Simulation summary

1. InP (indium phosphide), Nb-on-In substitution ($\mathrm{Nb_{In}}$), in the q = +2 charge state: r2SCAN + T-matrix (remark: not checked against measurements; the defect's scattering is probably a little low; a weak resonance can come from the cell's size) frequency of resonant phonon scattering 2.9 THz
2. InGaZnO$_4$ (amorphous, low density, 5.24 g/cm³), O atom (bonded to 2 In and 1 Ga at 1.79 to 2.11 Å), no defects, quench #4: r2SCAN with semicore states (remark: such values missed their lab check; a learned potential made the glass) ¹⁷O C_Q 5.76 MHz
3. surface step SiHOC(CH$_3$)(CHC(CH$_3$)(O))* → SiOC(CH$_3$)(CHC(CH$_3$)(O))* + H* on the Mo(111) surface: RPBE//rev-vdW-DF2 (remark: not checked against measurements) Δ$_r$E for separately adsorbed species -0.26 eV
4. Cl-terminated Si(100)-(2×1), one Cl per dimer atom, etch step Cl2(g) → Cl (near the surface, with no covalent bond to it) + Cl (on a further Si), with none of the surface's bonds parted (the first reaction of Cl2 near the Si-Ge back bond of (*Ge)SiCl3; once the site has reacted with 2 Cl2; Ge in place of three of the site's Si neighbours), 1.18 nm² slab cell: HSE06-D3(BJ)//r2SCAN+rVV10 (remark: not checked against measurements; includes the strain of a crowded layer; the product is barely a minimum) ΔE$_{rxn}$ (separated reactants → product) 1.29 eV
5. gaseous TaCl4(NSi2H6)⁻, doublet, anion of: tetrachloro(disilylamido)tantalum: ωB97X-D3(BJ) Ta partial atomic charge (Hirshfeld) 0.48 e, minimum Hirshfeld atomic charge q(Cl) -0.28 e, most positive Hirshfeld charge on a single Cl atom -0.27 e, Hirshfeld charge on the disilylamido ligand -0.37 e, Ta Hirshfeld spin population 0.77, lowest Hirshfeld atomic spin density among the Cl atoms 0.05
6. unmodified HfO$_2$(-111) in the monoclinic phase, ordered monolayer of the sulfonic acid C8H18O3S (R-SO3H → RSO3* + H*, R = octyl, H* on a surface anion), grafting density 2.29 molecules/nm², 1 per simulation cell: rev-vdW-DF2 (remark: this kind of calculation missed its lab check; such changes were mostly too negative) ΔΦ (vacuum level shift, no band bending) -1.35 eV
7. pseudomorphic Co on Au(100), 1 monolayer: r2SCAN+rVV10 work function Φ 4.34 eV, shortest distance between the first layer and substrate Au atoms 2.64 Å, net Bader charge per atom of the first layer 0.34 e, absolute Hirshfeld spin moment per atom of the top layer 1.99 Bohr magnetons, d-band center of the top layer relative to the Fermi level -1.18 eV
8. W in Im-3m, under a constant hydrostatic pressure of 4 GPa, in shear on (112) along [-1-11], other stresses relaxed, stress and strain counted from the hydrostatic state: DFT-r2SCAN strain enthalpy ΔH at shear strain γ = 19.2% 248.7 meV/atom, strain enthalpy ΔH at shear strain γ = 21% 282.0 meV/atom
9. RuAl in Pm-3m, 0.2 at.% excess Al: RPBE + transition-state theory with r2SCAN vibrations (remark: the same calculation in r2SCAN missed its lab check on diffusion in compounds; uses lower magnetic states in which it wasn't relaxed; a lower path may exist) diffusion activation energy Q of Ru for net transport, not tracer diffusion, at 300 °C 2.85 eV, log10 of the mass-transport (non-tracer) diffusion coefficient of Ru in cm²/s at 100 °C -41.5, log10 of the mass-transport (non-tracer) diffusion coefficient of Ru in cm²/s at 300 °C -28.1, log10 of the mass-transport (non-tracer) diffusion coefficient of Ru in cm²/s at 400 °C -24.4
10. aqueous [Si(C6H5O7)(OH)3]²⁻, trigonal bipyramidal, singlet, ligand bound by 1 alcohol O and 1 carboxyl O, protonated at carboxyl O; ligand, in any protonation state: citrate: ωB97M-V/SMD//B3LYP-D4 with 12 explicit outer waters summed IAO partial charge of the outer waters -0.38 e
11. TiBr$_4$(ads) on a-Al$_2$O$_3$, OH site density 7.2 /nm², associative (non-dissociative) adsorption at 0.90 nm⁻²: r2SCAN+rVV10 (remark: partly dissociated, with a bond stretched by over 18%; one small patch, and a learned potential made the glass; the surface is metastable, as it has a lower form; a bond of the surface opens) adsorbate net charge from Bader analysis -0.21 e, ΔE$_{vac}$ on adsorption 1.18 eV
12. amorphous In-Ga-Zn oxide (In:Ga:Zn = 4:1:1), In atom (bonded to 4 O at 1.99 to 2.06 Å), defect-free, quenched sample 2: DFT-r2SCAN (remark: such values missed their lab check, which had only other elements; a learned potential made the glass) ¹¹⁵In quadrupole coupling C_Q (eQV_zz/h) -129 MHz, quadrupolar asymmetry parameter η$_Q$ 0.81